Calculated properties

According to B3LYP-D4/C-PCM with 12 explicit outer waters, [TaOCl(OH)3(H2O)]- in aqueous media (octahedral, singlet) has a mean bond length from Ta to Cl of 2.853 Å, a mean bond length from Ta to oxo of 1.789 Å, a mean bond length from Ta to hydroxide of 1.975 Å, a mean bond length from Ta to water of 2.222 Å, a number of hydrogen bonds donated to the outer waters of 5 and a number of hydrogen bonds accepted from the outer waters of 9.